Calculated properties

DFT-r2SCAN predicts that Sc2Co2Zn15 in No. 166 has a nearest neighbours (Co–Co) of 2.42 Å, a nearest neighbours (Zn–Zn) of 2.48 Å and a nearest neighbours (Sc–Co) of 2.92 Å.
DFT-r2SCAN gives Ba4Mg3Au in No. 123 a states at Fermi level with spin-orbit coupling of 0.94 per eV per atom.
r2SCAN+rVV10 predicts that In2VTe4 in No. 164 has a sizes of spin moments (with spin-orbit coupling, V) of 2.60 μB.
DFT-r2SCAN gives YSc2MgZn4 in R-3m a plasma frequency of 3.71 eV, a rms Fermi velocity of 3.98 ×10⁵ m/s, a resistivity times mean free path of 15.3 ×10⁻¹⁶ Ω m², a lowest plasma frequency of 3.51 eV, a highest plasma frequency of 4.08 eV and a resistivity times mean free path along best axis of 12.5 ×10⁻¹⁶ Ω m².